Calculated properties

optB88-vdW on rev-vdW-DF2 geometries predicts that an ordered monolayer of the sulfonic acid C10H5F17O3S (R-SO3H → RSO3* + H*, R = 1H,1H,2H,2H-perfluorodecyl, H* on a surface anion) on pristine (10-10) surface of wurtzite ZnO (surface density 2.98 molecules per nm², 1 in each cell) (remark: this kind of calculation missed its lab check; such changes were mostly too negative) has a change in work function after coating, taken as the vacuum-level step with band bending neglected of 0.70 eV. detailed balance with unit sticking on r2SCAN+rVV10//rev-vdW-DF2 predicts that Al(C2H5)2Cl on the Al-terminated (10-11) surface of Ni2Al3 (remark: the same calculation in rev-vdW-DF2 missed its lab check on binding energies) has a log10 k_des (s⁻¹) at 200 °C of -2.6, a log10 k_des (s⁻¹) at 300 °C of 0.8 and a log10 k_des (s⁻¹) at 400 °C of 3.2. PBEsol ΔSCF on r2SCAN+rVV10 geometries gives a surface Rh atom (bonded to 9 Rh, and to N of the adsorbate; 0.1 Å above the adsorbate-free surface's top heavy atom) beside intact adsorbed tBuNH2 on clean Rh(111) surface (coverage = 1.01/nm2) (remark: its lab check passed, but had no case like this) a Rh 3d5/2 core-level binding energy relative to EF (calibrated against one experimental peak) of 307.10 eV and a Rh 3d5/2 binding energy shift relative to the substrate peak of -0.12 eV. LAK on r2SCAN geometries gives a Ga atom (bonded to 4 O at 1.82 to 1.93 Å) in a-Ga-Zn-O (cation ratio Ga:Zn = 2:1) (no defects, quench #6) (remark: such values missed their lab check; a learned potential made the glass) a nuclear quadrupole coupling constant C_Q of ⁷¹Ga of -20.7 MHz.